formula, symmetry, theory, result
tetragonal BaSrCa₂Cu, P4/mmm, r²SCAN, field gradient Vzz (Ba) -1.21 ×10²¹ V/m²; field gradient's asymmetry (Ba) 0.00; quadrupole coupling size (Ba) 6.92 MHz; highest NQR line (Ba) 3.46 MHz; field gradient Vzz (Sr) -8.00 ×10²¹ V/m²; field gradient's asymmetry (Sr) 0.00
monoclinic Y₄IrTeSe₂, P2/m, r2SCAN+rVV10, field gradient Vzz (Ir) -5.60 ×10²¹ V/m²; field gradient's asymmetry (Ir) 0.64; quadrupole coupling size (Ir) 110 MHz; highest NQR line (Ir) 58.8 MHz
rhombohedral HgSn₂I₄, R3̄m, r2SCAN+rVV10, field gradient Vzz (Hg) -2.10 ×10²¹ V/m²; field gradient's asymmetry (Hg) 0.00; quadrupole coupling size (Hg) 19.6 MHz; highest NQR line (Hg) 9.81 MHz
orthorhombic La₂AuGe₃, Imm2, r²SCAN, field gradient Vzz (Au) 19.3 ×10²¹ V/m²; field gradient's asymmetry (Au) 0.16; quadrupole coupling size (Au) 255 MHz; highest NQR line (Au) 128 MHz